First-principles data

tetragonal Hf3ZrPd2 (#99) by WC => density of states within about 0.4 eV of the Fermi level 0.688 states/eV per atom
tetragonal TiIrRhGa (#119), neutral Rh_Ti, 32-atom supercell by HSE06 hybrid DFT => density of states within about 0.4 eV of the Fermi level 0.235 states/eV per atom
YPt2Cu (P4/mmm), neutral Y-on-Pt antisite, 32-atom cell by r2SCAN meta-GGA => density of states within about 0.4 eV of the Fermi level 0.284 states/eV per atom
Ru8Si (C2/m) by DFT (PBEsol) (remark: doubtful: it relaxed to a cell whose proportions differ from the given one's by over 8%) => density of states within about 0.4 eV of the Fermi level 0.941 states/eV per atom
monoclinic Ti3TaAl4 (#12) by optB88-vdW => density of states within about 0.4 eV of the Fermi level 0.748 states/eV per atom
hexagonal TaRh2 (#194) by HSE06 hybrid DFT => density of states within about 0.4 eV of the Fermi level 0.605 states/eV per atom
orthorhombic BaAu2AlSn (#67) by HSE06 hybrid DFT => density of states within about 0.4 eV of the Fermi level 0.380 states/eV per atom
triclinic SnGe5C2 (#1), neutral V_Sn, 32-atom supercell by HSE06 hybrid DFT => density of states within about 0.4 eV of the Fermi level 0.122 states/eV per atom